Simulation summary

AuRuC$_2$O$_6$ (space group R$\bar{3}$) was studied in DFT-LDA, where its lattice constant a equals 4.766 Å, its lattice constant c equals 15.76 Å, its density equals 6.721 g/cm³ and its mean distance to the nearest neighbour equals 1.471 Å.
Within DFT (PBE), PdNi3Si4 (space group Pm) (-1% uniaxial strain along [100]) is found to have a density of states within about 0.2 eV of the Fermi level of 0.309 states/eV per atom, an energy relative to the unstrained cell of 0.882 meV/atom and a uniaxial stress, positive in tension of -1.916 GPa.